Computed values

crystal	symmetry	system	method	remark	result
amorphous SiO2 film with TiN(001) top and bottom electrodes and 1.7 × 10¹⁴ cm⁻² of extra oxygen	-	N atom (bonded to 5 Ti at 2.04 to 2.22 Å; 3.7 Å from the defect's centre; in the electrode's outer plane) at La on Si's site (2.9 Å into the amorphous SiO2 from the electrode's outer plane) in a stack	PBEsol ΔSCF on r²SCAN geometries	atoms' shifts narrowly missed their lab check; one small model of the interface; atoms move off their sites	N 1s core-level shift (CLS) referenced to the same atom in the defect-free cell -0.61 eV; initial-state N 1s binding energy shift relative to the same atom in the defect-free structure -0.19 eV; final-state contribution to the N 1s core-level shift relative to the same atom without the defect -0.42 eV
amorphous indium gallium zinc oxide with an atomic ratio of In:Ga:Zn = 5:1:3	-	O atom (bonded to 4 In; 3.20 Å from the defect) at interstitial H (charge -1; as a hydroxyl; nearest metals In at 2.5 Å, In at 2.6 Å, In at 2.6 Å, Ga at 2.7 Å and Zn at 3.0 Å)	r2SCAN	not checked against measurements; a learned potential made the glass; it may ionize in a larger cell; metals trap two of the electrons, and in HSE06 such forms are almost never as stable as charge +1; without the cell's charged background, about 0.2 eV higher per unit of positive charge; with the core hole its sign may differ	O 1s BE shift (initial state only) vs. mean O BE of the defect-free film 0.63 eV; O 1s BE shift (initial state only, same atom, defective minus pristine) 0.33 eV
intermetallic FeAl	Pm-3m, no. 221	tensile axis ∥ [100], all other σ_ij = 0	r2SCAN	a lower, probably false magnetic state was set aside; run without spin, though a magnetic state lies lower at the highest stress	effective elastic modulus of the slowest sound wave at tensile strain ε = 5% 68.6 GPa
reaction 2 Ni(EtCp)2(g) + 3/2 [AlCl3]2(g) + 5/2 H2(g) → Ni2Al3(s) + 4 cyclo[C(CHCH3)CHCHCHCH](g) + 9 HCl(g)	-	-	optB88-vdW//rev-vdW-DF2	this method missed its lab check, putting depositions too far uphill	electronic reaction energy ΔE_r 11.31 eV; reaction free energy at 200 °C with each gas at 1 bar 5.81 eV; reaction free energy at 300 °C with each gas at 1 bar 4.79 eV; reaction free energy at 400 °C with each gas at 1 bar 3.77 eV
reaction in which HF2⁻, accompanied by NH4⁺, splits the Si–N bond of the silicon nitride model fragment Si(OH)F2-NHSiH3 in an aqueous medium	-	extra explicit H2O: 3, etchant: 1 mol/L, preassociated, mechanism: associative, path: alternative to lowest found	ωB97M-V/SMD//B3LYP-D4	this method missed its lab check; ωB97M-V's Si-N barriers are far below those from measured etch rates	largest free energy barrier at 25 °C measured from the reactants or any preceding minimum 26.8 kJ/mol
gaseous Mn(allyl)	-	name: (allyl)manganese	binary-encounter-Bethe (BEB) theory on G0W0 levels//ωB97X-D3(BJ)	not checked against measurements	electron collisional ionisation rate coefficient in a Maxwellian plasma with kT_e = 2 eV 1.2e-15 m³/s; electron collisional ionisation rate coefficient in a Maxwellian plasma with kT_e = 3 eV 5.8e-15 m³/s; electron collisional ionisation rate coefficient in a Maxwellian plasma with kT_e = 5 eV 2.6e-14 m³/s; electron collisional ionisation rate coefficient in a Maxwellian plasma with kT_e = 10 eV 1e-13 m³/s
(111)-oriented polar orthorhombic Hf0.5Zr0.5O2 (space group Pca2_1) between short-circuited (0001)-oriented ruthenium electrodes	-	6 cation planes thick, ordered alloy, hcp Ru strained to fit the film, abrupt single-domain model, polarization counted from cubic fluorite, with Pt in place of the metal of the electrode's first plane at its top interface, at the top electrode	PBEsol on r²SCAN+rVV10 geometries	the same calculation in r2SCAN+rVV10 missed its lab check; includes any change in the interface's bonding	electron barrier change ΔΦ_n upon polarization switching (away from the electrode minus toward it) 0.21 eV
Si dangling bond (back-bonded to two Ge and one Si) near the HfO2/SiO2/Si0.75Ge0.25(001) interface with Si0.75Ge0.25 strained to Si	-	0.6 Å into the Si0.75Ge0.25 from interface 4, the lower (001) face of Si0.75Ge0.25 against SiO2, total charge -1, reaction: Si-H → bare Si + H in a nearby bond	r2SCAN	one path at one site in one model; the bonds that change differ from those named; the same calculation in HSE06 missed its lab check	energy of the transition state relative to the neutral passivated site alone and an electron at the conduction edge of Si0.75Ge0.25 2.61 eV; energy of the final state relative to the neutral passivated site alone and an electron at the conduction edge of Si0.75Ge0.25 2.16 eV